{"formula": "YTaSe3S3", "sg": "Pm, no. 6", "xc": "DFT-PBE", "remark": "doubtful: it includes the strain energy of another functional's geometry", "E_mix (ref. YTaS6 and YTaSe6, both Pm) [meV per atom]": 20.21}